Within PBEsol, zirconium(IV) sulfide (Pca2_1) is found to have a longest distance from Zr to its first shell of neighbours of 2.677 Å.